According to rev-vdW-DF2, an Ag-for-Pb substitution in La$_{4}$Pb$_{3}$ in I-43d, No. 220 (1 of 12 replaced) has a density of states within about 0.4 eV of the Fermi energy of 0.814 states/eV per atom.
At the r²SCAN level, NbSi$_{4}$W in I4$_{1}$/amd, No. 141 shows a density of states within about 0.4 eV of the Fermi energy of 0.252 states/eV per atom.